Computed values

compound	system	functional	remark	energy difference from the polar Pca2_1 film, E − E_film(Pca2_1) [meV per formula unit]
Hf0.5Zr0.5O2 (polar orthorhombic Pca2₁) doped with La on 6.25% of the cation sublattice and charge-balanced by vacancies on 1.56% of O sites	clamped to the polar phase's (001) plane at 0% biaxial strain, in its own lowest orientation, one quasi-random Hf15Zr15La2O63 cell	PBEsol	not checked against measurements	0.0
antipolar orthorhombic (Pbca) ZrO2 with Ca on 3.12% of the cation sites and compensating vacancies on 1.56% of the O sites	clamped to the polar phase's (111) plane at 0% biaxial strain, in its own lowest orientation, one quasi-random Zr31CaO63 cell	PBEsol	not checked against measurements	-8.6
monoclinic (P21/c) ZrO2 with Mg on 3.12% of the cation sites and compensating vacancies on 1.56% of the O sites	clamped to the polar phase's (001) plane at +3% biaxial strain, in its own lowest orientation, one quasi-random Zr31MgO63 cell	HSE06 on r²SCAN+rVV10 geometries	not checked against measurements	-122.3
Hf0.5Zr0.5O2, tetragonal, S.G. P42/nmc, 6.25% of cation sites occupied by Ce	clamped to the polar phase's (111) plane at -1% biaxial strain, in its own lowest orientation, one quasi-random Hf15Zr15Ce2O64 cell	HSE06 on r²SCAN+rVV10 geometries	the same calculation in r2SCAN+rVV10 missed its lab check	38.4
ZrO2 (polar orthorhombic Pca2₁) doped with Sr on 3.12% of the cation sublattice and charge-balanced by vacancies on 1.56% of O sites	clamped to the polar phase's (001) plane at +1% biaxial strain, in its own lowest orientation, one quasi-random Zr31SrO63 cell	LDA	not checked against measurements	-5.0
tetragonal-phase HfO2 with space group P42/nmc	clamped to the polar phase's (101) plane at -2% biaxial strain, in its own lowest orientation	PBEsol	the same calculation in r2SCAN+rVV10 missed its lab check	76.3
Ti-alloyed polar Pca2₁ Hf0.5Zr0.5O2 with Ti on 6.25% of cation sites	clamped to the polar phase's (001) plane at +2% biaxial strain, in its own lowest orientation, one quasi-random Hf15Zr15Ti2O64 cell	r²SCAN+rVV10	not checked against measurements	-12.3
P42/nmc tetragonal Hf0.5Zr0.5O2, Y on 6.25% of cation sites, compensating O vacancies on 1.56% of O sites	clamped to the polar phase's (111) plane at 0% biaxial strain, in its own lowest orientation, one quasi-random Hf15Zr15Y2O63 cell	r2SCAN	the same calculation in r2SCAN+rVV10 missed its lab check	26.3
tetragonal-phase ZrO2 with space group P42/nmc	clamped to the polar phase's (001) plane at 0% biaxial strain, in its own lowest orientation	RPA@r²SCAN on r²SCAN+rVV10 geometries	the same calculation in r2SCAN+rVV10 missed its lab check	35.2
ZrO2 (polar orthorhombic Pca2₁) doped with Al on 6.25% of the cation sublattice and charge-balanced by vacancies on 1.56% of O sites	clamped to the polar phase's (001) plane at +2% biaxial strain, in its own lowest orientation, one quasi-random Zr30Al2O63 cell	LDA	not checked against measurements; the polar phase is strongly distorted	-10.0
Hf0.5Zr0.5O2 with the antipolar Pbca structure	clamped to the polar phase's (111) plane at +2% biaxial strain, in its own lowest orientation, one quasi-random Hf16Zr16O64 cell	LDA	not checked against measurements	-7.3
Gd-doped monoclinic ZrO2 (P21/c) with Gd on 6.25% of cation sites and charge-compensating vacancies on 1.56% of O sites	clamped to the polar phase's (001) plane at 0% biaxial strain, in its own lowest orientation, one quasi-random Zr30Gd2O63 cell	r²SCAN+rVV10	not checked against measurements	-15.1
ZrO2, tetragonal, S.G. P42/nmc, 6.25% of cation sites occupied by Ce	clamped to the polar phase's (001) plane at 0% biaxial strain, in its own lowest orientation, one quasi-random Zr30Ce2O64 cell	PBEsol	the same calculation in r2SCAN+rVV10 missed its lab check	21.6
antipolar orthorhombic (Pbca) Hf0.5Zr0.5O2 with uncompensated vacancies on 1.56% of the O sites	clamped to the polar phase's (001) plane at -2% biaxial strain, in its own lowest orientation, one quasi-random Hf16Zr16O63 cell	r²SCAN+rVV10	not checked against measurements	-46.5
Hf0.5Zr0.5O2 (polar orthorhombic Pca2₁) doped with Gd on 6.25% of the cation sublattice and charge-balanced by vacancies on 1.56% of O sites	clamped to the polar phase's (111) plane at +3% biaxial strain, in its own lowest orientation, one quasi-random Hf15Zr15Gd2O63 cell	r²SCAN+rVV10	not checked against measurements	0.0
m-phase HfO2 (P21/c) with a cerium content of 6.25% of all cations	clamped to the polar phase's (111) plane at +2% biaxial strain, in its own lowest orientation, one quasi-random Hf30Ce2O64 cell	r2SCAN	not checked against measurements	-9.0
Y-doped monoclinic ZrO2 (P21/c) with Y on 6.25% of cation sites and charge-compensating vacancies on 1.56% of O sites	clamped to the polar phase's (111) plane at +2% biaxial strain, in its own lowest orientation, one quasi-random Zr30Y2O63 cell	LDA	not checked against measurements	-0.4
ZrO2 (polar orthorhombic Pca2₁) doped with Ba on 3.12% of the cation sublattice and charge-balanced by vacancies on 1.56% of O sites	clamped to the polar phase's (111) plane at +1% biaxial strain, in its own lowest orientation, one quasi-random Zr31BaO63 cell	HSE06 on r²SCAN+rVV10 geometries	not checked against measurements	0.0
m-phase HfO2 (P21/c) with a silicon content of 6.25% of all cations	clamped to the polar phase's (111) plane at -2% biaxial strain, in its own lowest orientation, one quasi-random Hf30Si2O64 cell	r2SCAN	not checked against measurements; the monoclinic phase is strongly distorted	-48.6
antipolar orthorhombic Pbca HfO2 with an uncompensated oxygen-vacancy concentration of 1.56% of O sites	clamped to the polar phase's (111) plane at 0% biaxial strain, in its own lowest orientation, Hf32O63 cell	LDA	not checked against measurements	-18.8
vacancy-compensated Ga-doped Hf0.5Zr0.5O2 in the antipolar Pbca structure, 6.25% Ga on cation sites, 1.56% V_O on O sites	clamped to the polar phase's (001) plane at 0% biaxial strain, in its own lowest orientation, one quasi-random Hf15Zr15Ga2O63 cell	r2SCAN	not checked against measurements	3.4
tetragonal (P42/nmc) ZrO2 with Si on 6.25% of the cation sites	clamped to the polar phase's (001) plane at -3% biaxial strain, in its own lowest orientation, one quasi-random Zr30Si2O64 cell	HSE06 on r²SCAN+rVV10 geometries	the same calculation in r2SCAN+rVV10 missed its lab check; the tetragonal cell is distorted, and is tetragonal only on average	-69.9
Hf0.5Zr0.5O2 (polar orthorhombic Pca2₁) doped with Al on 6.25% of the cation sublattice and charge-balanced by vacancies on 1.56% of O sites	clamped to the polar phase's (111) plane at +1% biaxial strain, in its own lowest orientation, one quasi-random Hf15Zr15Al2O63 cell	LDA	not checked against measurements	0.0
Y-Nb co-doped m-ZrO2 (P21/c), 6.25 cat% Y and 6.25 cat% Nb	clamped to the polar phase's (001) plane at 0% biaxial strain, in its own lowest orientation, one quasi-random Zr28Y2Nb2O64 cell	r²SCAN+rVV10	not checked against measurements	-23.9